At the r2SCAN level, NbNi5Cu2Te2 [I4/mmm, tetragonal] shows a magnetic moment of 0.00 μB per atom.